DFT results

IrRuO4 (space group Cmmm), under biaxial strain of -2.25% in the (100) plane; DFT-r2SCAN (remark: doubtful); energy relative to the unstrained structure: 25.36 meV per atom
Zn2CdMgTe4 (space group Cm), under biaxial strain of +0.75% in the (001) plane; PET-OMat-S (machine-learned potential); energy relative to the unstrained structure: 0.665 meV per atom; mean in-plane stress σ_∥ (positive = tensile): 0.425 GPa
SnSi9 (space group I-4m2), uniaxially strained by -1% along [001]; DFT-PBEsol; energy relative to the unstrained structure: 0.716 meV per atom; uniaxial stress (tension positive): -1.060 GPa
V3Ga3N8 (space group Pm), uniaxially strained by +1.5% along [001]; DFT-PBEsol; energy relative to the unstrained structure: 0.762 meV per atom; uniaxial stress (tension positive): 1.482 GPa